DFT results

inverse spinel Zn2SnO4 (P4_122), Pt_Sn; HSE06; Pt–O nearest-neighbour bond length for charge +1: 1.94 angstrom; displacement of Pt from the lattice site in charge state +1: 0.05 angstrom; Pt–O nearest-neighbour bond length for charge 0: 2.00 angstrom; displacement of Pt from the lattice site in charge state 0: 0.07 angstrom
HfZrO4 (Cmmm), Pt_Zr; HSE06; Pt–O nearest-neighbour bond length for charge +2: 1.93 angstrom; displacement of Pt from the lattice site in charge state +2: 0.00 angstrom; Pt–O nearest-neighbour bond length for charge +1: 1.95 angstrom; displacement of Pt from the lattice site in charge state +1: 0.00 angstrom; Pt–O nearest-neighbour bond length for charge 0: 2.03 angstrom; displacement of Pt from the lattice site in charge state 0: 0.01 angstrom
trigonal LiNbO3, Pt_Li; HSE06 (remark: this charge state isn't settled); Pt–O nearest-neighbour bond length for charge +1: 2.04 angstrom; displacement of Pt from the lattice site in charge state +1: 0.24 angstrom; Pt–O nearest-neighbour bond length for charge -1: 1.99 angstrom; displacement of Pt from the lattice site in charge state -1: 0.90 angstrom; Pt–O nearest-neighbour bond length for charge -2: 1.99 angstrom; displacement of Pt from the lattice site in charge state -2: 0.91 angstrom
MgAl2O4 spinel (Fd-3m), Pt_i; r2SCAN (remark: the guest may have taken a host atom's site); Pt–O nearest-neighbour bond length for charge +4: 2.00 angstrom; Pt–Al nearest-neighbour bond length for charge -2: 2.35 angstrom
WO3 (P21/c), Pt on W's site; DD-RSH-CAM (remark: this charge state isn't settled); Pt–O nearest-neighbour bond length for charge +4: 1.87 angstrom; displacement of Pt from the lattice site in charge state +4: 0.43 angstrom; Pt–O nearest-neighbour bond length for charge +1: 1.90 angstrom; displacement of Pt from the lattice site in charge state +1: 0.25 angstrom; Pt–O nearest-neighbour bond length for charge 0: 1.89 angstrom; displacement of Pt from the lattice site in charge state 0: 0.26 angstrom